First-principles data

compound	symmetry	functional	remark	mean atomic volume [A^3/atom]
Ag₂Al intermetallic	Cmmm	SCAN+rVV10	doubtful: it relaxed to a cell whose proportions differ from the given one's by over 8%	16